First-principles data

An O atom (bonded to 1 In, 2 Ga and 1 Zn; 3.38 Å from the defect) at interstitial H (charge -1; as a hydroxyl; nearest metals Ga at 2.4 Å, In at 2.4 Å, Ga at 2.5 Å, Zn at 2.6 Å and Ga at 2.7 Å) in amorphous indium gallium zinc oxide with an atomic ratio of In:Ga:Zn = 1:4:1 was studied in DFT (r2SCAN) (remark: not checked against measurements; a learned potential made the glass; metals trap two of the electrons, and in HSE06 such forms are almost never as stable as charge +1; without the cell's charged background, about 0.2 eV higher per unit of positive charge; with the core hole its sign may differ), where its initial-state chemical shift of the O 1s binding energy from its mean in the defect-free film equals 0.40 eV and its defect-induced initial-state shift in the O 1s binding energy of the same atom equals 0.06 eV. TiO* on N/Ti-terminated TiN(100) was studied in rev-vdW-DF2, where its q_Bader(ads) equals -0.03 e, its adsorption-induced work function change at a coverage of one adsorbate per 1.07 nm² equals 0.19 eV and its highest unscaled harmonic adsorbate frequency ω_max equals 781 cm-1. an extra In atom in amorphous Ti38B25N37 (relaxed from the largest voids, mean over sites) was studied in DFT (r2SCAN) (remark: a learned potential made the glass), where its In Bader charge at the local minimum equals 0.58 e, its atomic volume of In at its relaxed site from Bader analysis equals 17.8 Å³, its magnetic moment on In at its relaxed site equals 0 Bohr magnetons and its minimum interatomic distance to In at its resting site equals 2.25 Å. Within DFT (r2SCAN), a Ga atom (bonded to 4 O; 1.57 Å from the defect) at an O vacancy (charge +2; the missing O was bonded to 2 Ga; nearest metals Ga at 1.6 Å, Ga at 2.7 Å, Zn at 2.8 Å, Ga at 3.1 Å and In at 3.5 Å) in amorphous indium gallium zinc oxide with an atomic ratio of In:Ga:Zn = 1:3:2 (remark: such values missed their lab check; a learned potential made the glass; includes a lasting rearrangement of the glass) is found to have a nuclear quadrupole coupling constant C_Q of ⁷¹Ga of -16.5 MHz and a ηQ of 0.38. W diffusion along the Σ17 (530)[001] symmetric tilt grain boundary in bcc Mo was studied in DFT (PBEsol) (remark: the same calculation in r2SCAN missed its lab check), where its segregation energy relative to the most stable site in bulk Mo (negative = favourable) equals 0.01 eV. An ordered monolayer of the alkyne C10H18 (R-C≡CH → RCC* + ½ H2, R = octyl) on unmodified RuAl (110) surface (5.32 molecules per nm², 2 per cell) was studied in BEEF-vdW on rev-vdW-DF2 geometries (remark: not checked against measurements; r2SCAN+rVV10's magnetism here may be an artefact), where its monolayer formation energy per molecule from the uncoated substrate and the vapor (negative values favorable) equals -2.19 eV and its bare-substrate work function equals 4.91 eV. Within G0W0@ωB97X-D3(BJ)//ωB97X-D3(BJ), gaseous RhOCl2 (name: dichlorooxorhodium) (remark: not checked against measurements) is found to have an EB of occupied level 19 (numbered from the HOMO, degenerate levels grouped) of 31.1 eV. Se on F's site in alpha-AlF3 (space group R-3c) was studied in DD-RSH-CAM (remark: this method missed its lab check on levels), where its FWHM at 300 K of the luminescence from hole capture by a centre of charge -1 equals 0.82 eV. an O vacancy holding one H in amorphous In-Ge oxide (In:Ge = 5:1) (charge +1, with H bonded to In at 1.85 Å, In at 2.13 Å, In at 2.27 Å, and 2.65 Å from the nearest O) was studied in DFT (r2SCAN) (remark: a learned potential made the glass; this method's wavenumbers just missed their lab check), where its highest H vibrational frequency in the harmonic approximation equals 1472 cm-1 and its Bader charge on H equals -0.48 e. An O atom (bonded to 1 Ga and 2 Zn; 2.92 Å from the defect) at interstitial H (charge -1; as H on metal; nearest metals Zn at 1.6 Å, Zn at 1.7 Å, Zn at 2.8 Å, Zn at 2.8 Å and Ga at 2.9 Å) in amorphous indium gallium zinc oxide with an atomic ratio of In:Ga:Zn = 1:3:6 was studied in DFT (r2SCAN) (remark: such values missed their lab check; a learned potential made the glass; usually not the lowest form at this charge; includes a lasting rearrangement of the glass), where its ¹⁷O C_Q equals 3.45 MHz and its ηQ equals 0.34. Within HSE06 on r²SCAN+rVV10 geometries, polar orthorhombic Hf0.5Zr0.5O2 (S.G. 29, Pca21), 1.56% O site vacancies, uncompensated (clamped to the polar phase's (111) plane at +2% biaxial strain, in its own lowest orientation, one quasi-random Hf16Zr16O63 cell) (remark: not checked against measurements) is found to have a highest occupied level relative to that of the polar Pca2_1 film, aligned at the anions of 0.00 eV and a ΔE_CBM vs polar Pca21 film (anion alignment) of 0.00 eV. gaseous CuC10H19N2 in the saturated vapor over solid Cu2(C10H19N2)2 (C10H19N2 has SMILES CC(C)(C)N=C1CCC(C)(C)[N-]1) (molecular crystal, space group P21/c, 2 formula units per primitive cell) was studied in PBE0-D4//rev-vdW-DF2 (remark: the same calculation in rev-vdW-DF2 missed its lab check on differences between like compounds; melting and decomposition are ignored; this method overstates metal-organics' vapor pressures, on average over tenfold), where its mole fraction at T(P_vap = 1 Torr) equals 4e-19. Interstitial O next to a vacancy of Zr in Zr3Al (space group Pm-3m) was studied in PBEsol + defect scattering theory (remark: not checked against measurements), where its specific residual resistivity (dilute limit) equals 44.5 μΩ cm per at.%. The reaction O-H* + InMe3 → O-InMe2* + CH4 (first ligand exchange) on hydroxylated α-Al2O3(0001), with 5.1 terminal OH and 5.1 bridging OH per nm² (1.37 nm² cell) was studied in RPBE//r²SCAN+rVV10 (remark: not checked against measurements; includes a rearrangement after desorption), where its energy cost of releasing the product molecule from the surface into the gas phase equals -0.56 eV. an O vacancy near the polar 4H-SiC/SiO2 interfaces (model 3) (0.6 Å into the amorphous SiO2 from interface 2, the C face, (000-1), of 4H-SiC against SiO2, at a site bonded to 1 C + 1 Si) was studied in TASK (remark: one site in one model; shallow levels aren't counted), where its charge state stable throughout the bandgap of 4H-SiC equals 0.00 e. Within HSE06 on r²SCAN geometries, an O atom (bonded to 2 In and 2 Ga; 4.00 Å from the defect) at an O vacancy with two H 4.2 and 7.2 Å away (charge +2; as one H on metal and a hydroxyl; the missing O was bonded to 3 Ga; the metals nearest to the vacant site are Ga at 1.9 Å, Ga at 2.2 Å, Ga at 2.3 Å, Ga at 3.0 Å and Ga at 3.0 Å) in amorphous indium-gallium oxide (1:5 In:Ga) (remark: such values missed their lab check; a learned potential made the glass) is found to have a ¹⁷O C_Q of -2.27 MHz. Within r²SCAN+rVV10, a short-circuited Ru(0001)/Hf0.5Zr0.5O2(111)/Ru(0001) capacitor with a polar Pca2_1 film (6 cation planes thick, ordered alloy, hcp Ru strained to fit the film, abrupt single-domain model, polarization counted from cubic fluorite, with Ta in place of the metal of the electrode's first plane at its top interface, polarized away from the top interface, at the interface that the polarization points away from) (remark: not checked against measurements; an electrode reconstructed) is found to have an areal density of contacts between oxygen in the film and tantalum in the electrode of 11.0 per nm², a d_min(O_film–Ta_electrode) of 1.97 Å, an interatomic distance averaged over O(film)···Ta(electrode) contacts of 2.09 Å, an areal density of contacts between zirconium in the film and tantalum in the electrode of 17.7 per nm², a d_min(Zr_film–Ta_electrode) of 3.10 Å and an interatomic distance averaged over Zr(film)···Ta(electrode) contacts of 3.53 Å. An N atom (in C4H12NSi; bonded to 2 C and Si) of the adsorbed product of the step Ge-H* + SiH2(NEt2)2 → Ge-SiH2(NEt2)* + HNEt2 on Ge(100)-(2×1), with one H on each dimer atom (coverage 0.78 per nm²) was studied in PBEsol ΔSCF on r²SCAN+rVV10 geometries (remark: not checked against measurements; the product may have lower forms), where its N 1s CLS relative to N bonded to 2 C and one Si in free bis(diethylamino)silane equals -0.74 eV. The band of the skeletal bend at CH bonded to two C and Rh (mixed with the skeletal bend at Rh bonded to two C and 9 Rh; bend of CH bonded to two C and Rh; the highest in wavenumber of 3 such; one mode per cell) at the reacting site after the step RuCp2 → Ru(C5H5)* + C5H5* on adsorbate-free Rh(111) (1.0 nm² cell) was studied in rev-vdW-DF2 (remark: not checked against measurements; the product may have lower forms), where its infrared band strength per cell for out-of-plane polarisation equals 0.0 km/mol. the product complex of the gas-phase abstraction Cu(dmap)2 + OH → Cu(CH3N(CH3)CHCH(CH3)O)(dmap) + H2O (singlet; dmap: 1-dimethylamino-2-propoxide) was studied in ωB97X-D3(BJ), where its distance between the C and H atoms whose bond is broken in the reaction equals 3.02 Å, its carbon-hydrogen bond order from Mayer analysis for the bond that the reaction breaks equals 0.00, its d(O–H) for the bond formed by the reaction equals 1.00 Å and its Mayer bond order (MBO) of the O–H bond created during the reaction equals 0.94. Within hybrid DFT (HSE06), polar o-HfO2 co-doped on the cation sublattice with La (6.25%) and W (3.12%) (stress-free, one quasi-random Hf29La2WO64 cell, single domain, axis 1 the long one and 3 along the polarization as counted from fluorite) (remark: not checked against measurements) is found to have a second-order elastic constant C11 of 291 GPa, a second-order elastic constant C22 of 386 GPa, a second-order elastic constant C33 of 382 GPa, a second-order elastic constant C23 of 124 GPa, a second-order elastic constant C13 of 84 GPa and a second-order elastic constant C12 of 112 GPa. The La–vacancy complex (LaHf–VO) in HfZrO4 (space group Pc) (polar orthorhombic phase, Hf and Zr in alternate (001) planes, charge -1, on the O site with 2 Hf at 2.04 to 2.13 Å and 1 Zr at 2.17 Å) was studied in DFT (r2SCAN) (remark: such values missed their lab check, which had only other elements; the frozen core may make Hf's shifts 10 to 20% too large), where its Hf 4f initial-state CLS (binding-energy scale, perfect-crystal reference) of one atom at a distance of 2.8 Å from the defect centre equals -0.34 eV. A C atom (in C5H7O2, which has no bond to the surface; bonded to H and 2 C) of reacted acetylacetone (enol) (split into C5H7O2 (with no bond to the surface) and H (on N)) on NH2/H-terminated GaN(10-10) (one NH2 on each top-layer Ga, one H on each top-layer N) (coverage 1.01 per nm²) was studied in HSE06 ΔSCF on r²SCAN+rVV10 geometries (remark: its lab check passed, but had no case like this; other products may be lower), where its C 1s binding energy (referenced to the vacuum level of the adsorbate-free surface, calibrated to one measured line) equals 288.08 eV. Within HISS, the In–H complex (In(Hf)–H(i)) in monoclinic HfO2 (net spin 0 μB at charge 0 and 1 μB at charge -1) (remark: one charge is never the lowest (negative U); such values missed their lab check) is found to have a lattice relaxation energy in charge state 0, starting from the relaxed structure of charge state -1 of 1.14 eV, a Huang–Rhys factor S for relaxation in charge state 0 from the geometry of charge state -1 of 28, an effective vibrational quantum ħΩ at charge 0 along the generalized coordinate Q between charge states 0 and -1 of 34 meV and an effective vibrational quantum ħΩ at charge -1 along the generalized coordinate Q between charge states 0 and -1 of 31 meV. A C atom (bonded to O and Co, and to Cu of the surface; one of 4 alike) of intact adsorbed dicobalt hexacarbonyl tert-butylacetylene on adsorbate-free Cu(111) (coverage 0.67 per nm²) was studied in r²SCAN+rVV10 (remark: partly dissociated, with a bond stretched by over 18%), where its C–O bond length equals 1.16 Å, its C–Co bond length equals 1.78 Å, its C–Cu bond length to the surface equals 2.10 Å and its perpendicular height above the outermost heavy atom of the adsorbate-free substrate equals 2.2 Å. Within rev-vdW-DF2 on r²SCAN+rVV10 geometries, the reaction Si-O + CH3OH → Si-OCH3 + H-O of one molecule with one Si-O bond in a-Si2N2O (at one 1.63 Å bond picked for a low transition state and for a low product, with the attacked Si bonded to 3 O and 1 N, and the leaving O to 2 Si at an angle of 120° to the bond) (remark: the same calculation in r2SCAN+rVV10 missed its lab check on reaction energies; a learned potential made the glass; the attacked bond doesn't fully break) is found to have a reaction energy ΔE referenced to the isolated molecule and the bare glass, negative if favorable of -0.48 eV. the third transition state in the aqueous cleavage of the B-N bond of B(NH2)2-NHB(NH2)2 (a cluster model of boron nitride) by acid hydrolysis with H3O⁺ (3 further explicit waters, etchant at 1 mol/L, associative path; at this point: H transfer) was studied in ωB97M-V/SMD//B3LYP-D4, where its Wiberg bond order (WBO) of the boron–nitrogen bond to the leaving group equals 0.82, its IAO partial charge of the central B equals 0.81 e and its leaving-nitrogen IAO charge equals -0.84 e. A Si atom (in C3H9Si; bonded to 3 C, and to O of the surface) of reacted SiMe3Cl (split into C3H9Si (on O) and Cl (on Pt)) on 0.25 ML O(fcc)/Pt(111)-(2×2) (coverage 0.94 per nm²) was studied in RPBE ΔSCF on r²SCAN+rVV10 geometries (remark: not checked against measurements; other products may be lower), where its Si 2p3/2 core-level shift relative to Si bonded to 3 C and Cl in gas-phase SiMe3Cl (adsorbate-free surface's work function added) equals -1.19 eV. The reaction H2O(g) → O(surface) + H2(g) on initially bare Ir(111), after adsorbing 15.7 O per nm² (0.76 nm² cell) was studied in rev-vdW-DF2//r²SCAN+rVV10 (remark: r2SCAN+rVV10 missed its lab check; a rebuilt layer, which a real surface needn't reach), where its mean reaction energy between zero coverage and this coverage equals 1.20 eV. a short-circuited TiN(111)/Al0.67Sc0.33N(0001)/TiN(111) capacitor with a wurtzite film and Ti-terminated electrodes (8 cation planes thick, ordered alloy with zigzag chains of the rarer cation, rock-salt TiN strained to fit the film, single domain, with In in place of all the outermost cations at its top interface, polarized away from the top interface) was studied in r²SCAN+rVV10 (remark: not checked against measurements; the electrode is strained by up to 5.6%; an interface reacted), where its top-contact Schottky barrier for electrons minus that of the stoichiometric contact equals 1.20 eV. Within collision-limit rate theory on r²SCAN-D4//ωB97X-D3(BJ), the homogeneous gas-phase protolytic reaction between NiHCl and H2 producing NiH2 and HCl (remark: the same calculation in ωB97M-V missed its lab check on rates; no saddle was found, and the real rate may be far lower; a ground state's spin is unsure; one step's saddle wasn't found in DFT) is found to have a log10 of an upper limit on the rate constant (cm³ molecule⁻¹ s⁻¹) at 100 °C in the high-pressure limit of -28.4, a log10 of an upper limit on the rate constant (cm³ molecule⁻¹ s⁻¹) at 200 °C in the high-pressure limit of -24.2, a log10 of an upper limit on the rate constant (cm³ molecule⁻¹ s⁻¹) at 300 °C in the high-pressure limit of -21.5 and a log10 of an upper limit on the rate constant (cm³ molecule⁻¹ s⁻¹) at 400 °C in the high-pressure limit of -19.6. Within DFT (r2SCAN), an O atom (bonded to 1 In, 1 Ga and 2 Zn; to 2 In, 1 Ga and 2 Zn without the defect; 2.93 Å from the defect) at an O vacancy (charge 0; the missing O was bonded to 2 In and 1 Zn; nearest metals Zn at 1.3 Å, In at 2.1 Å, In at 2.2 Å, Ga at 2.9 Å and Ga at 3.0 Å) in amorphous indium gallium zinc oxide with an atomic ratio of In:Ga:Zn = 2:1:3 (remark: such values missed their lab check; a learned potential made the glass) is found to have a ¹⁷O C_Q of 4.57 MHz and a ηQ of 0.54.